RPBE + transition-state theory with a kT/h prefactor gives a Si dangling bond (backed by three O) near the interface of SiO2 on Si0.75Ge0.25(001) strained to Si (3.6 Å into the amorphous SiO2 from interface 2, total charge 0, reaction: Si• + HCl → Si-Cl + H) (remark: one path at one site in one model; the released atom ends up bonded, not free; an end point may not be fully relaxed; more than one step, with one saddle converged; not checked against measurements) a log10 of the ZPE-corrected reverse rate constant in s⁻¹ at 125 °C of -6.0 and a log10 of the ZPE-corrected reverse rate constant in s⁻¹ at 400 °C of 1.9.